{"formula": "ZrHfSiGe", "sg": "#6", "case": "on the lattice of HfTiSiGe", "xc": "GGA-PBEsol", "density of states within about 0.2 eV of the Fermi energy [states/eV per atom]": 0.240}
{"formula": "ordered CoGe0.5Si0.5", "sg": "#11", "xc": "optB88-vdW", "net magnetic moment μ [Bohr magnetons per atom]": 0.11}